First-principles data

amorphous In2O3, O atom (neighbours In at 2.13 Å (which has 5 O), In at 2.24 Å (5 O), In at 2.29 Å (5 O), In at 2.52 Å (6 O); 2.71 Å from the defect) at an O vacancy (charge +2; the missing O was bonded to 3 In; nearest metals In at 2.2 Å, In at 2.4 Å, In at 2.6 Å, In at 3.2 Å and In at 3.6 Å), 1 eV broadening, energy scale calibrated to ZnO's measured peak | r2SCAN with a full core hole (remark: not checked against measurements; a learned potential made the glass) | peak cross-section of the O K-edge absorption (1st of 4 peaks) 1.08 Mb | peak cross-section of the O K-edge absorption (2nd of 4 peaks) 0.76 Mb | peak cross-section of the O K-edge absorption (3rd of 4 peaks) 0.69 Mb | peak cross-section of the O K-edge absorption (4th of 4 peaks) 0.40 Mb
amorphous multicomponent oxide with In, Ga and Zn cations in a mole ratio of 1:1:2, O atom (bonded to 1 Ga and 3 Zn; 3.28 Å from the defect) at interstitial H (charge -1; as H on metal; nearest metals Zn at 1.5 Å, In at 2.0 Å, In at 3.3 Å, Zn at 3.6 Å and In at 3.7 Å) | HSE06 on r2SCAN geometries (remark: such values missed their lab check; a learned potential made the glass; usually not the lowest form at this charge; includes a lasting rearrangement of the glass) | quadrupole coupling C_Q of ¹⁷O 1.75 MHz
bare Ru(0001) slab, C atom (in CO; bonded to O, and to 3 Ru of the surface) of the adsorbed product of the step Ru(dmbd)(CO)3 → Ru(dmbd)(CO)2* + CO* (dmbd = 2,3-dimethylbutadiene), coverage 0.99 per nm² | r2SCAN+rVV10 (remark: the product may have lower forms) | bond length C-O 1.20 Å | shortest bond length C-Ru (to the surface) 2.04 Å | longest bond length C-Ru (to the surface) 2.17 Å | height above the adsorbate-free surface's top heavy atom 1.5 Å
Si(110), with one H on each top Si atom, etch step (*Si)SiF3 + HF(g) → *SiH + SiF4(g) (HF breaking the last Si-Si back bond; once the site has reacted with 2 HF), 1.25 nm² cell | r2SCAN+rVV10 (remark: may include the relief of strain in an etched pit) | change in the cell's outward dipole (after the step, with any gaseous product gone, from the surface before the step) 0.16 e Å